Calculated properties

zinc blende ZnS [No. 216], Y substitutional on Zn (YZn) by DFT-HSE06 → nearest-neighbour distance d_NN of Y (neighbour: S), charge +1 2.54 Å, Y displacement from the ideal lattice site, charge state +1 0.09 Å